Calculated properties

Ga8PAs7 (space group R3m, rhombohedral) / HSE06 hybrid DFT / calculated smallest direct gap 1.495 eV